crystal & symmetry & system & method & remark & result \\
\hline
Al$_4$As$_3$Sb & P3m1, trigonal & neutral antisite As on the Sb sublattice (AsSb) (site 2 of 2), 64-atom cell, from the pure elements & LDA & doubtful: it includes the strain energy of another functional's geometry & ΔE$_f$ -0.66 eV \\
BeCu$_2$Cl$_4$ (beryllium copper chloride) & I$\bar{4}$2m, tetragonal & neutral antisite Be on the Cu sublattice (BeCu), 35-atom cell & HSE06 & - & theoretical largest spacing between adjacent energy levels near the Fermi level 3.651 eV; theoretical gap between the highest occupied and lowest unoccupied levels 0.000 eV \\
(010)-oriented KCNSe surface & Pbcm, orthorhombic & 10.0 Å film & PBEsol & - & specific surface energy 0.18 J/m² \\
Ca-Mg-Ag compound Ca$_4$MgAg$_3$ & P4/mmm, tetragonal & Li at the Ag position (LiAg) (site 2 of 3), 1 in 12 & PBEsol & - & ΔE$_{sub}$ 0.43 eV \\
Y-Nb-Fe compound YNb$_3$Fe$_8$ & P3m1, trigonal & neutral antisite Nb on the Fe sublattice (NbFe) (next to 6 Fe, 4 Nb and 2 Y), 36-atom cell, from the pure elements & r2SCAN & - & ΔE$_f$ 0.65 eV \\
Zn2Cu2Sn3SiP8 & C2 & - & HSE06 & - & theoretical E$_{gap}$ 0.00 eV \\
Ti-Ta-Sn compound Ti$_3$TaSn$_2$ & P$\bar{3}$m1, trigonal & (10$\bar{1}$0)-oriented surface, 16.1 Å film & HSE06 & doubtful: it includes the strain energy of another functional's geometry & specific surface energy 1.84 J/m² \\
Ti4SiC2Sb & P-6m2 & - & PBEsol & - & lowest q = 0 optical phonon frequency ν$_{opt}$ (minus sign if imaginary) 95.05 1/cm \\
Mo-Rh compound MoRh$_4$ & I4/mmm, tetragonal & - & r²SCAN+rVV10 & - & DOS near E$_F$ (about ±0.4 eV) 1.063 states/eV per atom \\
MgZn$_2$O$_3$ (magnesium zinc oxide) & Cc, monoclinic & (010)-oriented surface, 4.8 Å film & HISS & - & ionization potential (IP) 6.98 eV \\
6R-TaS$_2$ & R3m, rhombohedral & Mn at the Ta position (MnTa) (site 1 of 2), 1 in 8 & r²SCAN+rVV10 & - & DOS near E$_F$ (about ±0.4 eV) 0.456 states/eV per atom; maximum local spin moment 3.775 Bohr magnetons \\
Ti6Ga2C & P4/mmm & Ta substituting for Ti (12-fold site), 1 in 24 & PET-MAD-S 1.6 (machine-learned potential) & - & ΔE$_{sub}$ 0.31 eV \\
BaNb$_4$O$_6$ (barium niobium oxide) & P4/mmm, tetragonal & - & r²SCAN-L & - & DOS near E$_F$ (about ±0.4 eV) 0.254 states/eV per atom \\
Hf$_4$SiP & P4/mcc, tetragonal & vanadium at the Hf position, 1 in 16 & r2SCAN & - & DOS near E$_F$ (about ±0.4 eV) 0.417 states/eV per atom \\
TaW2MoP4 & P-6m2 & (11-20) surface, 8.1 Å film & r2SCAN & - & average nearest-neighbor distance 2.422 Å; separation of the film's two opposite outermost atomic planes 6.775 Å; separation of the closest pair of atoms 2.366 Å \\
V-Cu compound V$_3$Cu & Cmmm, orthorhombic & - & optPBE-vdW & - & DOS near E$_F$ (about ±0.2 eV) 0.938 states/eV per atom; mean Fermi velocity ⟨v$_F$⟩ 3.200 10⁵ m/s \\
Pb$_4$S$_2$SeTe & R$\bar{3}$m, rhombohedral & Ga at the Pb position (GaPb) (next to 3 S and 3 Se), 1 in 16 & HSE06 & - & theoretical largest spacing between adjacent energy levels near the Fermi level 0.714 eV; theoretical gap between the highest occupied and lowest unoccupied levels 0.000 eV \\
TaNiGa & - & (110) film, about 12 Å thick, with Sn for the outermost Ga & PBEsol & - & average nearest-neighbor distance 2.487 Å; vertical distance between the top and bottom atoms 11.08 Å; distance from a substituent to the closest unsubstituted atom of the slab 2.554 Å \\
Hf$_8$C$_3$N$_2$ & C2/m, monoclinic & Se at the C position (SeC) (site 2 of 2), 1 in 6 & TM & doubtful: it includes the strain energy of another functional's geometry & ΔE$_{sub}$ 2.79 eV \\
(001)-oriented B19 MoRh surface & Pmma, orthorhombic & 4.8 Å film & HISS & - & workfunction 4.95 eV \\
TiWB2 & Amm2 & - & mBEEF & - & DOS near E$_F$ (about ±0.4 eV) 0.213 states/eV per atom \\
Hf$_4$NbS$_{10}$ (hafnium niobium sulfide) & C2/m, monoclinic & P at the S position (PS) (site 3 of 5), 1 in 30 & HSE03 & doubtful: the cells may differ in a second way, such as a distortion that only some of them made, so their differences needn't come from the stated change & DOS near E$_F$ (about ±0.4 eV) 0.050 states/eV per atom \\
Ti-W-Zn compound Ti$_3$W$_2$Zn & P4/mmm, tetragonal & (110)-oriented surface, 6.7 Å film & WC & doubtful: it includes the strain energy of another functional's geometry & specific surface energy 2.62 J/m² \\
Ta-Rh-Ni compound TaRhNi$_2$ & Amm2, orthorhombic & - & HSE12 & - & DOS near E$_F$ (about ±0.4 eV) 0.242 states/eV per atom \\